Computed values

- α-cristobalite SiO2(101) with 4.9 single silanols per nm², reaction O-H* + SiH3Cl → O-SiH3* + HCl (first ligand exchange), 1.63 nm² cell: HSE06-D3(BJ)//r²SCAN+rVV10 with a CCSD(T) cluster correction (remark: not checked against measurements) energy of adsorption of the unreacted species (exothermic taken as negative) -0.41 eV, E(separated products) − E(separated reactants) -0.18 eV, pre-desorption reaction energy E_rxn (vs. separated reactants) -0.44 eV, gaseous product desorption energy 0.26 eV
- Si(111), with one H on each top Si atom, etch step (*Si)3SiH + NF2(g) → (*Si)3Si• + NHF2(g) (NF2• taking H), 1.15 nm² cell: HSE06-D3(BJ)//r²SCAN+rVV10 with a CCSD(T) cluster correction (remark: not checked against measurements) adsorption energy of the pre-reaction complex (negative if exothermic) -0.09 eV, E(separated products) − E(separated reactants) 0.13 eV, energy change on forming the adsorbed products from the separated reactants -0.03 eV, desorption energy of the gas-phase product 0.16 eV